{"compound": "As2Ga5P3", "space_group": "R3m, #160", "system": "under uniaxial strain of +0.5% in the [0001] direction", "method": "PBEsol", "total energy per atom referenced to zero strain [meV per atom]": 0.203, "uniaxial stress (+ tensile, − compressive) [GPa]": 0.738}
{"compound": "α-cristobalite germanium(IV) oxide", "system": "+1.6% (110) biaxial strain, out-of-plane dimension fixed", "method": "PBE+D3(BJ)", "total energy per atom referenced to zero strain [meV per atom]": 1.106, "average in-plane stress (σxx + σyy)/2 (tensile > 0) [GPa]": 0.773}
{"compound": "Mo2S3Se", "space_group": "P3m1", "system": "+3% uniaxial strain along [1-100]", "method": "GFN1-xTB (tight binding)", "remark": "doubtful: it relaxed to a cell whose proportions differ from the given one's by over 8%", "total energy per atom referenced to zero strain [meV per atom]": 6.304, "uniaxial stress (+ tensile, − compressive) [GPa]": 3.552}
{"compound": "GeO4Si", "space_group": "Cmmm, #65", "system": "under uniaxial strain of -1% in the [100] direction", "method": "rigid-ion Morse (force field)", "total energy per atom referenced to zero strain [meV per atom]": 0.984, "uniaxial stress (+ tensile, − compressive) [GPa]": -3.610}
{"compound": "erniggliite (As2S6SnTl2)", "system": "under biaxial strain of +2.4% in the (0001) plane", "method": "r2SCAN", "total energy per atom referenced to zero strain [meV per atom]": 9.931, "average in-plane stress (σxx + σyy)/2 (tensile > 0) [GPa]": 2.523}
{"compound": "orthorhombic barium metatitanate", "system": "under biaxial strain of +3% in the (001) plane", "method": "LDA", "total energy per atom referenced to zero strain [meV per atom]": 24.30, "average in-plane stress (σxx + σyy)/2 (tensile > 0) [GPa]": 10.02}
{"compound": "Ge4PbSi4Sn3", "space_group": "Cm, #8", "system": "under uniaxial strain of -1% in the [010] direction", "method": "r2SCAN", "total energy per atom referenced to zero strain [meV per atom]": 0.963, "uniaxial stress (+ tensile, − compressive) [GPa]": -1.113}
{"compound": "theta-TaN", "space_group": "P-6m2", "system": "+1.5% biaxial strain in the (0001) plane", "method": "SevenNet-0 (machine-learned potential)", "total energy per atom referenced to zero strain [meV per atom]": 8.542, "average in-plane stress (σxx + σyy)/2 (tensile > 0) [GPa]": 8.186}
{"compound": "Al2ScN3", "space_group": "P3m1", "system": "+4.5% uniaxial strain along [1-100]", "method": "r2SCAN", "total energy per atom referenced to zero strain [meV per atom]": 17.28, "uniaxial stress (+ tensile, − compressive) [GPa]": 10.47}
{"compound": "GaAlNP", "space_group": "Pmm2", "system": "-2% biaxial strain in the (001) plane", "method": "PBEsol", "total energy per atom referenced to zero strain [meV per atom]": 6.782, "average in-plane stress (σxx + σyy)/2 (tensile > 0) [GPa]": -3.537}
{"compound": "Ge2N4Si", "space_group": "P2_1/m, #11", "system": "under biaxial strain of +2% in the (010) plane", "method": "PET-OMat-S (machine-learned potential)", "total energy per atom referenced to zero strain [meV per atom]": 12.52, "average in-plane stress (σxx + σyy)/2 (tensile > 0) [GPa]": 8.172}
{"compound": "CdHgTe2", "space_group": "R3m, #160", "system": "uniaxially strained by +4.5% along [0001], zero transverse strain", "method": "PBE", "total energy per atom referenced to zero strain [meV per atom]": 12.95, "uniaxial stress (+ tensile, − compressive) [GPa]": 2.414}
{"compound": "CoPtSi2", "space_group": "Pmc2_1, #26", "system": "+2.25% (001) biaxial strain, out-of-plane dimension fixed", "method": "MACE-MPA-0 (machine-learned potential)", "total energy per atom referenced to zero strain [meV per atom]": 16.25, "average in-plane stress (σxx + σyy)/2 (tensile > 0) [GPa]": 8.085}
{"compound": "SSb2Te2", "system": "freestanding sheet, isotropic in-plane strain of +2.4%", "method": "PET-OMAD-S (machine-learned potential)", "total energy per atom referenced to zero strain [meV per atom]": 4.487, "average in-plane stress σ2D (+ tensile, − compressive) [N/m]": 0.935}
{"compound": "O4SiSn", "space_group": "C2, #5", "system": "uniaxially strained by +2% along [100], zero transverse strain", "method": "PET-OMat-S (machine-learned potential)", "total energy per atom referenced to zero strain [meV per atom]": 0.919, "uniaxial stress (+ tensile, − compressive) [GPa]": 0.772}
{"compound": "Co2FeMn", "space_group": "P2/m, #10", "system": "under uniaxial strain of +2% in the [100] direction", "method": "MEAM (force field)", "total energy per atom referenced to zero strain [meV per atom]": 4.020, "uniaxial stress (+ tensile, − compressive) [GPa]": 5.542}